Within r2SCAN+rVV10, polar orthorhombic (Pca21) ZrO$_2$ with Sc on 9.38% of the cation sites and V on 9.38% of the cation sites (cell relaxed to zero stress, single Zr$_{26}$Sc$_3$V$_3$O$_{64}$ SQS, all units switched together through Pbcm, oxygen penetrating the cation planes) (remark: this method missed its lab check; real films switch at far lower fields) is found to have an intrinsic switching field from the maximum slope of the energy path, forward of 12.2 MV/cm and an intrinsic switching field from the maximum slope of the energy path, backward of 8.8 MV/cm. GaN (wurtzite), Ca content 8.33% and Hf content 8.33% of cation sites (-2% biaxially strained (0001) film, disorder represented by a single Ga$_{40}$Ca$_4$Hf$_4$N$_{48}$ SQS, concerted polarization flip through the flat-layered hexagonal structure) was studied in r²SCAN (remark: the same calculation in r2SCAN+rVV10 missed its lab check; real films switch at far lower fields), where its intrinsic switching field from the maximum slope of the energy path, forward equals 43.3 MV/cm and its intrinsic switching field from the maximum slope of the energy path, backward equals 41.0 MV/cm. Within r2SCAN+rVV10, polar orthorhombic (Pca21) HfO2 with Y on 6.25% of the cation sites and Nb on 6.25% of the cation sites ((001) film at -2% biaxial strain, one quasi-random Hf28Y2Nb2O64 cell, uniform polarization reversal with oxygen crossing the cation planes, through Pbcm) (remark: this method missed its lab check; real films switch at far lower fields) is found to have an intrinsic switching field from the maximum slope of the energy path, forward of 20.3 MV/cm and an intrinsic switching field from the maximum slope of the energy path, backward of 20.7 MV/cm. polar orthorhombic (Pca21) Hf0.5Zr0.5O2 with Ga on 12.5% of the cation sites and compensating vacancies on 3.12% of the O sites ((001) film at -2% biaxial strain, one quasi-random Hf14Zr14Ga4O62 cell, uniform polarization reversal with oxygen crossing the cation planes, through Pbcm) was studied in LDA (remark: the same calculation in r2SCAN+rVV10 missed its lab check; includes an atom's hop to another site; real films switch at far lower fields), where its intrinsic switching field from the maximum slope of the energy path, forward equals 13.8 MV/cm and its intrinsic switching field from the maximum slope of the energy path, backward equals 11.6 MV/cm.